bare TiN(100) versus amorphous SiO2 with 4.1 OH per nm², initial uptake of MoCl5 after the inhibitor CF3COOH (100 Pa; a layer with a one-molecule gap in each cell wherever it stays), precursor at 10 Pa by transition-state theory on r2SCAN+rVV10 (no better than guessing on published processes) (remark: this method missed its lab check on sticking probabilities; first steps on ideal surfaces, not a film's selectivity; one patch of a glass that a learned potential made; the limits are for a further step that takes 1 s or no time; the slab has a lower form; this approach missed its lab check on selectivity; uptake on TiN(100) is rough) → lower limit of the base-10 logarithm of the rate of uptake on TiN(100) relative to that on SiO2 at 250 °C -1.9, upper bound on log10(r_TiN(100)/r_SiO2) at 250 °C 1.0